r²SCAN gives the (20-21) facet of γ-MoC a specific surface energy of 3.4 J m⁻².
r2SCAN+rVV10 predicts that the (001) facet of TaI4 (space group C2/m) has a specific surface energy of 0.1 J m⁻².
r2SCAN+rVV10 gives the (2-1-13) facet of Bi2MgSnO6 (space group R3) a specific surface energy of 1.2 J m⁻².
r2SCAN+rVV10 predicts that the (311) facet of Sr4LaTi5O15 (space group C2/m) has a specific surface energy of 1.6 J m⁻².
r²SCAN gives the (100) facet of Li2Y4InGe4 (space group C2/m) a specific surface energy of 1.0 J m⁻².
r²SCAN gives the (010) facet of NdRu2B2 (space group Fddd) a specific surface energy of 2.1 J m⁻².
r²SCAN gives the (101) facet of YSbTe (space group Pnma) a specific surface energy of 0.6 J m⁻².
r²SCAN gives the (001) facet of Cu2ZnSiTeSe3 (space group Cm) a specific surface energy of 0.4 J m⁻².
r²SCAN predicts that the (041) facet of Hf2ZrGaC (space group Cmcm) has a specific surface energy of 2.3 J m⁻².
r²SCAN predicts that the (210) surface of LiCuO (space group I4/mmm) has a specific surface energy of 0.6 J m⁻².
r²SCAN predicts that the (10-11) surface of Zr5Te6 (space group P-3m1) has a specific surface energy of 0.7 J m⁻².
r²SCAN predicts that the (112) surface of GaAlO2 (space group Ima2) has a specific surface energy of 0.7 J m⁻².
r²SCAN gives the (201) facet of ScNiSi (space group Pnma) (spin polarization neglected) a specific surface energy of 1.8 J m⁻².
r2SCAN+rVV10 predicts that the (01-11) surface of NiVTe2 (space group P-3m1) has a specific surface energy of 0.7 J m⁻².
r²SCAN predicts that the (31-2) facet of ScZr4N4 (space group C2/m) has a specific surface energy of 1.6 J m⁻².
r²SCAN gives the (10-12) facet of Sc2Al (space group P6_3/mmc) a specific surface energy of 1.4 J m⁻².